Task: estimate the a collision-limit estimate on PBE0-D3(BJ) result for the gas-phase reaction Hf(NMe2)3(acac) → Hf(NMe2)2(acac) + NMe2 (acac: acetylacetonato) (remark: not checked against measurements).
Answer: log10 of an upper bound on the high-pressure rate constant in s⁻¹ (200 °C) -11.4, log10 of an upper bound on the high-pressure rate constant in s⁻¹ (300 °C) -5.9 and log10 of an upper bound on the high-pressure rate constant in s⁻¹ (400 °C) -2.0

Task: estimate the binary-encounter-Bethe (BEB) theory on Hartree-Fock orbitals with an ωB97M-V threshold result for gaseous V(NEtMe) (name: (ethylmethylamido)vanadium) (remark: not checked against measurements; Hartree-Fock's electronic state may differ from DFT's).
Answer: total electron-impact ionization cross section at 50 eV 14.1 Å², total electron-impact ionization cross section at 70 eV 14.7 Å², total electron-impact ionization cross section at 100 eV 14.2 Å², total electron-impact ionization cross section at 200 eV 11.3 Å², total electron-impact ionization cross section at 500 eV 6.71 Å² and total electron-impact ionization cross section at 1000 eV 4.09 Å²

Q: What does rev-vdW-DF2 give for CH2/Mo(110)?
A: The shortest bond from adsorbate C to surface Mo is 2.17 Å, the shortest bond from adsorbate H to surface Mo is 2.02 Å and the longest C-H bond length within the adsorbate is 1.16 Å.

Task: estimate the r2SCAN+rVV10 result for CF3COOH adsorbed on the hydroxylated monoclinic HfO2 (-111) surface (2.3 terminal OH/nm² and 2.3 bridging OH/nm²) (coverage 0.76 per nm², intact) (remark: at best metastable, as a reacted form is lower in r2SCAN+rVV10; a bond of the surface opens).
Answer: net Bader charge on the adsorbate -0.21 e and vacuum level shift on adsorption 0.40 eV

Q: What does HSE06 give for an O vacancy in amorphous InGaZnO4 (cooled at 3 K/ps) (168-atom sample no. 2, Fermi level at the conduction band minimum, against ½O2) (remark: a learned potential made the glass; not checked against measurements; corrected for the glass's own relaxation)?
A: The lowest formation energy plus long-range migration barrier (charge +2) is 3.94 eV.

Q: What does DD-PBE0 on HSE06 geometries give for Tc in an interstitial position in diamond cubic elemental silicon (Fd-3m) (charge -1, spin 1, about Td symmetry, nucleus: Si with 4 Si at 2.31 to 2.36 Å, 4.77 Å from the atom with the most spin, mean of 4 alike) (remark: sensitive to the k-mesh; the isotropic part lacks core polarization)?
A: The isotropic ²⁹Si hyperfine coupling a is 5.49 MHz and the axial ²⁹Si hyperfine coupling b (A∥ = a + 2b) is 0.14 MHz.

Q: What does B2GP-PLYP-D3(BJ)//ωB97X-D3(BJ) give for the gas-phase ion-pair formation e⁻ + SiI(NMe2) → SiI⁺ + NMe2⁻ + e⁻ (remark: not checked against measurements)?
A: The thermochemical threshold energy at 0 K is 10.62 eV.

Q: What does PBEsol give for Hf0.5Zr0.5O2 (polar orthorhombic, Pca2_1) co-doped with Gd on 6.25% and Sc on 6.25% of cation sites, with charge-compensating vacancies on 3.12% of the O sublattice (stress-free, one quasi-random Hf14Zr14Gd2Sc2O62 cell, uniform polarization reversal with oxygen crossing the cation planes, through Pbcm) (remark: the same calculation in r2SCAN+rVV10 missed its lab check; the polar phase is strongly distorted; real films switch at far lower fields)?
A: The intrinsic coercive field from the path's steepest slope (forward) is 19.4 MV/cm and the intrinsic coercive field from the path's steepest slope (backward) is 22.9 MV/cm.

Task: estimate the r2SCAN result for a Ga atom (bonded to 4 O; 3.24 Å from the defect) at interstitial H (charge -1; as H on metal; nearest metals In at 1.7 Å, In at 2.0 Å, Ga at 3.2 Å, Ga at 3.5 Å and In at 3.5 Å) in In-Ga-O in the amorphous phase (In:Ga at. ratio 1:1) (remark: such values missed their lab check; a learned potential made the glass; usually not the lowest form at this charge; includes a lasting rearrangement of the glass).
Answer: quadrupole coupling C_Q of ⁷¹Ga -9.4 MHz and field-gradient asymmetry η 0.28

Q: What does PBE0-D3(BJ) give for gaseous InMe2(OPh)?
A: The In-C distance (centre to ligand) is 2.133 Å, the In-O distance (centre to ligand) is 2.039 Å, the intrinsic atomic orbital charge on the central In is 1.12 e and the Bader charge on the central In is 1.39 e.

Task: estimate the HISS + transition-state theory with a kT/h prefactor result for V_O near the a-HfO2/a-SiO2 interface (0.8 Å into the amorphous SiO2 from interface 1, total charge +2, reaction: H in the O vacancy + H on a nearby anion → the vacancy + H2) (remark: one path at one site in one model; an end point may not be fully relaxed; may include a change elsewhere in the stack; more than one step, with one saddle converged; the products have a lower arrangement; not checked against measurements).
Answer: log10 of the zero-point-corrected reverse rate per second (at 125 °C) -1.5 and log10 of the zero-point-corrected reverse rate per second (at 400 °C) 4.6

Q: What does transition-state theory on optB88-vdW//r2SCAN+rVV10 give for the reaction RuO4 → RuO4* (in which the surface's Si-N bond parts) at a full inhibitor layer of benzotriazole (bound by benzotriazole + NH2* → C6H4N3* + NH3; 3.4 per nm²), less one molecule per cell, on amorphous Si3N4 with 4.3×10¹⁴ cm⁻² NH2 and 4.3×10¹⁴ cm⁻² NH (1.16 nm² cell, gas at 10 Pa) (remark: not checked against measurements; from a constrained structure, not a true saddle; its edge-sharing tetrahedra may be unusually reactive; one patch of a glass that a learned potential made; the slab has a lower form; with estimated vibrations)?
A: The log10 of the rate constant of the reaction from the adsorbed state in s⁻¹ (250 °C) is -32.5.

Task: estimate the r2SCAN result for polar orthorhombic HfO2 (space group Pca2_1) with 3.12% of the cations replaced by Gd and 3.12% by Nb (stress-free, one quasi-random Hf30GdNbO64 cell, uniform polarization reversal with oxygen crossing the cation planes, through Pbcm) (remark: not checked against measurements).
Answer: switching barrier 174.5 meV per formula unit, energy of the reversed state relative to the start, with the dopants left in place 0.7 meV per formula unit and spontaneous polarization (half the charge switched along c) 69.2 μC/cm²

Task: estimate the ωB97X-D3(BJ) result for the silylation channel of the gas-phase TaF5 + Si2Cl6 reaction leading to Ta(SiCl3)F4 + SiCl3F.
Answer: Ta-F distance (reacting bond in the first reactant) 1.85 Å, Ta-F Mayer bond order (reacting bond in the first reactant) 1.07, Hirshfeld charge on the Ta in the first reactant 1.04 e, Si-Si distance (reacting bond in the second reactant) 2.31 Å, Si-Si Mayer bond order (reacting bond in the second reactant) 0.90 and Hirshfeld charge on the Si at the reaction site in the second reactant 0.24 e

Q: What does r2SCAN+rVV10 give for P42/nmc tetragonal Hf0.5Zr0.5O2 containing 6.25% silicon on the metal sites (clamped to the polar phase's (001) plane at -2% biaxial strain, in its own lowest orientation, one quasi-random Hf15Zr15Si2O64 cell) (remark: not checked against measurements; the tetragonal cell is distorted, and is tetragonal only on average)?
A: The shortest edge of the pseudocubic cell is 4.922 Å, the middle edge of the pseudocubic cell is 5.188 Å and the longest edge of the pseudocubic cell is 5.232 Å.

Q: What does DD-RSH-CAM give for S at the O position in bixbyite scandium sesquioxide?
A: The distance from the S atom to its nearest neighbour, O (charge +6) is 1.48 Å, the displacement of the S atom from the lattice site (charge +6) is 1.81 Å, the distance from the S atom to its nearest neighbour, O (charge +4) is 1.58 Å, the displacement of the S atom from the lattice site (charge +4) is 1.87 Å, the distance from the S atom to its nearest neighbour, O (charge +2) is 1.66 Å and the displacement of the S atom from the lattice site (charge +2) is 0.81 Å.

Task: estimate the HSE06 on r2SCAN geometries result for an In atom (bonded to 6 O at 2.10 to 2.45 Å) in amorphous In-Ga-Zn oxide (In:Ga:Zn = 3:1:2) (defect-free, quenched sample 2) (remark: such values missed their lab check, which had only other elements; a learned potential made the glass).
Answer: quadrupole coupling C_Q of ¹¹⁵In -257 MHz

Q: What does HSE06 give for N at the S position in cubic cadmium monosulfide (F-43m) (remark: a charge may not be stable; not checked against measurements)?
A: The transition level above valence band (+3/+2) is 0.23 eV and the transition level below conduction band (+3/+2) is 1.88 eV.

Q: What does PBE0-D4//rev-vdW-DF2 give for solid C8H18Br4Si2 (SMILES CC(C)(C)[Si](Br)(Br)[Si](Br)(Br)C(C)(C)C) (molecular crystal, space group P-1, 1 formula unit per primitive cell) (remark: the same calculation in rev-vdW-DF2 missed its lab check on differences between like compounds; melting and decomposition are ignored; a very soft mode may overstate the entropy and pressure)?
A: The log10 of the vapor pressure in Pa (25 °C) is 0.2, the log10 of the vapor pressure in Pa (75 °C) is 2.5, the log10 of the vapor pressure in Pa (125 °C) is 4.1, the log10 of the vapor pressure in Pa (175 °C) is 5.4 and the sublimation temperature at a vapor pressure of 1 Torr is 340 K.

Task: estimate the LAK on r2SCAN geometries result for a Ga atom (bonded to 4 O at 1.81 to 1.98 Å) in In-Ga-O in the amorphous phase (In:Ga at. ratio 3:1) (defect-free, quenched sample 3) (remark: such values missed their lab check; a learned potential made the glass).
Answer: quadrupole coupling C_Q of ⁷¹Ga 22.9 MHz

Task: estimate the LAK result for CaZnGe (P6_3/mmc) (r2SCAN structure) (remark: its Fermi surface is small, so slight doping could change this greatly).
Answer: mean Fermi velocity 4.27 ×10⁵ m/s

Task: estimate the HSE06 result for H_i near the a-Al2O3/a-SiO2 interface (1.5 Å into the amorphous SiO2 from interface 2, bonded to 1 O at charge +1, bonded to 1 Al at charge -1) (remark: one site in one model; this method missed its lab check; includes rebonding).
Answer: mass-weighted displacement ΔQ between the charge states (+1/-1) 15.1 amu^½ Å

Task: estimate the PBE0-D3(BJ)/SMD//B3LYP-D4 result for the aqueous reaction H3PO4 + SiF2(OH)(NHSiH3) → SiH3(NH2) + SiF2(OH)(OP(O)(OH)2) (undissociated molecules at 1 mol/L in pure water, no explicit solvent) (remark: checked against only a few measurements).
Answer: Gibbs energy of reaction at 25 °C -9.2 kJ/mol

Q: What does ωB97M-V//ωB97X-D3(BJ) give for the gas-phase dissociation Al(iPr)Cl → Al(iPr) + Cl (remark: not checked against measurements)?
A: The bond dissociation energy at 0 K is 3.60 eV.

Task: estimate the scalar-relativistic MP2 result for an isolated pair of neutral Cu and Hf atoms (lowest electronic state found, relative to the separate atoms) (remark: not checked against measurements).
Answer: interaction energy (0.35 Å apart) 7440.3 eV, interaction energy (0.8 Å apart) 400.7 eV and interaction energy (0.9 Å apart) 233.0 eV

Task: estimate the B3LYP-D4/C-PCM result for TS3 for Ge–Si bond cleavage in GeHF2-SiH3 (SiGe cluster model) by aqueous OH⁻ (3 further explicit waters, etchant at 1 mol/L, associative path; at this point: H transfer).
Answer: Ge-Si distance (bond to the leaving group) 4.215 Å and magnitude of the imaginary frequency 683 cm-1

Task: estimate the HSE06-D3(BJ)//r2SCAN+rVV10 result for the etch step *AlF2 + HCl(g) → *AlF2-Cl + H (on 1 N) (HCl splitting its H-Cl bond) on AlN(0001), with three F for every four top Al atoms (1.00 nm² cell) (remark: not checked against measurements; other bonds change too; the polar slab has an unscreened field; the product isn't quite the equation's).
Answer: reaction energy (from the separated reactants to the product) -0.80 eV

Q: What does ωB97M-V/C-PCM//B3LYP-D4 give for water-induced Si–O bond scission in aqueous Si(OH)2F-OSi(OH)3 (a molecular model of SiO2) (3 further explicit waters, in pure water, associative path) (remark: this method missed its lab check; the change with temperature is unreliable)?
A: The log10 of the Eyring rate per bond in s⁻¹ (80 °C, in pure water) is 3.3 and the log10 of the Eyring rate per bond in s⁻¹ (160 °C, in pure water) is 3.0.

Q: What does r2SCAN+SOC give for calcium metal (Ca) (Im-3m) (remark: not checked against measurements; the lattice has imaginary phonons at 295 K in one or more functionals)?
A: The product ρλ of resistivity and mean free path (constant mean free path) is 11.0 ×10⁻¹⁶ Ω m².

Task: estimate the r2SCAN on r2SCAN+rVV10 geometries result for a surface F atom (bonded to 2 Al; 0.1 Å above the adsorbate-free surface's top heavy atom) beside intact adsorbed WF6 on amorphous Al2O3 surface with F at an areal density of 7.2 atoms/nm² (coverage 0.90 per nm²) (remark: one small patch, and a learned potential made the glass; the surface is metastable, as it has a lower form; a bond of the surface opens).
Answer: Bader charge of F (ground state) -0.86 e and Bader charge of F (with the core hole, counting its charge) -0.03 e

Task: estimate the harmonic transition-state theory on r2SCAN+rVV10//rev-vdW-DF2 result for O2* dissociation into 2 O* on the Al/Co-terminated CoAl(110) surface (remark: the same calculation in rev-vdW-DF2 missed its lab check on barriers; it probably has a faster way to split; the slab's lower magnetic state isn't used).
Answer: log10 of the forward rate constant in s⁻¹ (200 °C) 12.3, log10 of the forward rate constant in s⁻¹ (300 °C) 12.5, log10 of the forward rate constant in s⁻¹ (400 °C) 12.6, log10 of the backward rate constant in s⁻¹ (300 °C, per site at unit coverages) -26.0 and log10 of the reaction probability per collision from the gas (300 °C) 0.0

Task: estimate the LDA result for wurtzite AlN with Mg on 12.5% of the cation sites and Hf on 12.5% of the cation sites, with the dopants filling adjacent basal planes in turn (stress-free, Al36Mg6Hf6N48 cell, single domain) (remark: the same calculation in r2SCAN+rVV10 missed its lab check).
Answer: piezoelectric constant d33 6.9 pm/V, piezoelectric constant d31 -2.9 pm/V, piezoelectric constant d15 -5.9 pm/V and piezoelectric constant d33,f of a clamped film (along c) 4.65 pm/V